Calculated properties

Q: What does r2SCAN give for BaCaF2 in R-3m, rhombohedral?
A: The volume per atom is 26.3 Å³ per atom.

Task: estimate the r2SCAN result for Ga4P2AsSb in P3m1, trigonal (+3% (0001) biaxial strain).
Answer: perpendicular strain ε_⊥ along the (0001) normal -1.024 %

Task: estimate the r2SCAN+rVV10 result for Sc2O in I41/amd, tetragonal.
Answer: density of states within about 0.2 eV of the Fermi energy 0.579 states/eV per atom

Task: estimate the PET-OMat-S (machine-learned potential) result for CoPtPdNi5 in P4/mmm.
Answer: volume per atom 12.1 Å³ per atom

Task: estimate the r2SCAN+rVV10 result for CaH2S2 in P-3m1.
Answer: crystallographic density D_x 1.858 g/cm3, mean nearest-neighbour distance 1.643 Å, lattice parameter along the a axis 4.339 Å, unit-cell parameter c 5.821 Å and average distance from the Ca site to its 6 nearest neighbors 2.841 Å

Task: estimate the v2-sregTM result for W2RhNi8 in C2/m, monoclinic.
Answer: density of states within about 0.4 eV of the Fermi energy 0.963 states/eV per atom

Q: What does r2SCAN give for CoAlCl6 in C2/m?
A: The calculated band gap is 1.86 eV.

Q: What does SevenNet-l3i5 (machine-learned potential) give for PbTi2SnO6 in Amm2 (-1.5% uniaxial strain along [100])?
A: The volume per atom is 14.3 Å³ per atom.

Task: estimate the PET-OMat-S (machine-learned potential) result for Ca2ZrSnS6 in P21/c, monoclinic (+0.8% (001) biaxial strain).
Answer: E_strain 1.139 meV per atom and ⟨σ_∥⟩ (tension positive) 0.998 GPa

Q: What does SCAN give for Na3ScCl6 in R3, rhombohedral (with the lattice vectors of Na3LuCl6) (remark: doubtful)?
A: The directionally averaged hole effective mass (harmonic mean) is 5.860 m0.

Task: estimate the r2SCAN result for MgCdRh8Zn4Sn2 in I4/mmm, tetragonal (with the lattice vectors of MgCdRh8Zn4Ge2).
Answer: elastic tensor component C33 301.1 GPa, elastic tensor component C44 121.0 GPa, Hill-averaged Poisson ratio 0.320, longitudinal sound velocity v_l (polycrystalline) 5.697 km s⁻¹, transverse sound velocity v_t of the polycrystalline aggregate 2.929 km s⁻¹ and θ_D from the mean sound velocity 406.4 K

Task: estimate the MS2 result for Ba2Au4CuGe3 in P-4m2, tetragonal.
Answer: density of states within about 0.2 eV of the Fermi energy 0.407 states/eV per atom

Task: estimate the HSE06 result for Sr2SnH8 in C2/m, monoclinic (+2% (001) biaxial strain).
Answer: calculated band gap 3.05 eV

Q: What does TASK give for NaTlMnH6 in F-43m (remark: not the ground state)?
A: The highest spin magnetic moment among all atomic sites is 3.303 μB.

Q: What does PBEsol give for Cu2ZnO4 in I41/a, tetragonal (remark: doubtful)?
A: The electron band mass is 3.81 m0.

Q: What does MGGAC give for Na2GeN2 in C2/m, monoclinic (remark: doubtful)?
A: The directionally averaged hole effective mass (harmonic mean) is 1.707 m0.